First-principles data

At the DFT-r2SCAN level, the P(Si)–O(i) complex in quartz (silica) (P3_221, trigonal) (charge +1, C1 symmetry, local vibrational mode: the highest of 2, shared by the defect's P and O, in a phonon gap) shows a fractional contribution of the defect's oxygen atom to the kinetic energy of the mode of 0.47, a squared amplitude of the normalized mass-weighted eigenvector on one O atom at a distance of 1.47 Å from the defect O of 0.24, a fractional contribution of the defect's phosphorus atom to the kinetic energy of the mode of 0.12, a fractional contribution to the kinetic energy of the mode from one oxygen atom located 1.52 Å from the defect phosphorus of 0.03 and an angle between the c axis and the displacement of the defect O atom of 40 deg.
According to DFT-HSE06, the V(O)–V(O) complex in rock-salt magnesium oxide (lowest-energy configuration for each charge state) (remark: the pair may not be bound; a doubtful electronic state; not checked against measurements) has a charge-state +2 relaxation volume, Fermi level pinned to the valence band edge of 6.9 Å³, a relaxation volume at charge +2, Fermi level at the bottom of the conduction band of 27.5 Å³, a lowest (most negative or least positive) strain derivative of the formation energy among defect orientations, (001) biaxial tension, charge state +2, Fermi level at the valence band maximum of -99 meV/%, a max. slope of formation energy vs. (001) biaxial tensile strain across orientational variants of the defect, q = +2, EF = VBM of -95 meV/%, a dE_f/dε for uniaxial stress ∥ [110] (ε > 0 in tension, q = +2, EF = E_VBM, min. over orientations) of -51 meV/% and a max. dE_f/dε over orientations (uniaxial stress ∥ [110], tensile ε > 0, q = +2, EF = E_VBM) of -39 meV/%.
At the r2SCAN-D4//PBE0-D3(BJ) level, the gas-phase reaction InEtCl2 → InEtCl + Cl (remark: not checked against measurements) shows a reaction enthalpy for bond cleavage at 298 K of 372.6 kJ/mol.
According to transition-state theory on rev-vdW-DF2//r2SCAN+rVV10, the reaction MoO2Cl2 → MoO2Cl* + Cl* at a full inhibitor layer of pyridine (bound by pyridine → C5H4N* + ½ H2; 4.7 per nm²), less one molecule per cell, on bare Cu(111) slab (cell footprint 1.48 nm², gas pressure set to 10 Pa) (remark: not checked against measurements; the inhibitors move aside, over an unknown barrier; the product can fall back, so it assumes a further step that takes 1 s; with estimated vibrations) has a log10 of the site-normalised net rate (s⁻¹) at 250 °C, parallel reactions not considered of -0.9, a log10 of the site-normalised net rate (s⁻¹) at 400 °C, parallel reactions not considered of -3.5 and a log10 of the site-normalised net rate (s⁻¹) at 550 °C, parallel reactions not considered of -5.2.